formula; symmetry; functional; site-projected magnetic moment of Ce [Bohr magnetons]
NaCaCeBr6; P-31c; r2SCAN+U; 1.01